Simulation summary

rhombohedral BaTiO3 (space group R3m), interstitial Au, in the growth that favours it most, with chemical potentials relative to the elements of 0 eV for Au by r2SCAN with HSE06 band edges (remark: a lower state may be missing; the defect may not keep this charge in a larger cell; not checked against measurements) → charge-state +4 formation energy (EF at the VB maximum) -0.11 eV
ferroelectric LiTaO3 (space group R3c), interstitial Pt, with the pure elements as reservoirs by HSE06 hybrid DFT (remark: a lower state may be missing; an unsure finite-size correction; the guest may have taken a host atom's site; a hybrid suits this metal reservoir poorly; not checked against measurements) → charge-state +6 formation energy (EF at the VB maximum) -9.15 eV
ordered In0.25Al0.75P (space group P-43m, #215), copper at the aluminum position, an ordered alloy, in the growth that favours it most, with chemical potentials relative to the elements of -0.08 eV for Cu and -1.28 eV for Al by r2SCAN with HSE06 band edges (remark: not checked against measurements) → charge-state 0 formation energy (EF at the VB maximum) 1.85 eV, charge-state -2 formation energy (EF at the VB maximum) 4.01 eV
ordered Hf0.5Zr0.5O2 (space group P21, #4), palladium at the zirconium position, an ordered alloy, with the pure elements as reservoirs by HSE06 hybrid DFT (remark: a hybrid suits this metal reservoir poorly; not checked against measurements) → charge-state -3 formation energy (EF at the VB maximum) 19.64 eV, charge-state -4 formation energy (EF at the VB maximum) 24.05 eV